Computed values

r2SCAN predicts that In2Ga2AsP2Sb [P2] has a frequency of the lowest Γ-point optical mode (negative values denote imaginary frequencies) of 58.04 1/cm.